AM05 predicts that $\mathrm{Nb_{W}}$ in zinc tungsten fluoride (ZnWF$_6$) in R$\bar{3}$ (1 in 4) (remark: doubtful: it includes the strain energy of another functional's geometry) has an energy of substitution of -3.93 eV.
r²SCAN+rVV10 predicts that Bi substituting for W in scheelite-type BaWO4 in I41/a (1 in 4) has an energy of substitution of 9.31 eV.
PBEsol gives $\mathrm{Nb_{Cu}}$ in 2H-ScCuO$_2$ (1 in 8) an energy of substitution of 1.77 eV.
r²SCAN gives Na substituting for Bi in tetradymite-type Bi2Te2Se in R-3m (1 in 14) (remark: doubtful: it includes the strain energy of another functional's geometry) an energy of substitution of 0.22 eV.
r²SCAN predicts that Cd substituting for Al in Sr2AlO3H in I4mm (1 in 9) has an energy of substitution of 7.17 eV.
PET-OMat-S+D3(BJ) (machine-learned potential) gives $\mathrm{Mg_{Sc}}$ (site 2 of 2) in yttrium scandium indium nitride (Y$_3$Sc$_2$In$_3$N$_8$) in Cm (1 in 4) an energy of substitution of 3.14 eV.
LDA predicts that $\mathrm{S_{O}}$ in Cs$_2$MoOBr$_5$ in I4mm (1 in 4) (remark: doubtful: it includes the strain energy of another functional's geometry) has an energy of substitution of 2.20 eV.
PET-OMAD-S (machine-learned potential) gives $\mathrm{Ta_{Y}}$ (next to 10 Ga and 3 Ni) in Y$_2$RuNiGa$_4$ intermetallic in Amm2 (1 in 8) an energy of substitution of 1.73 eV.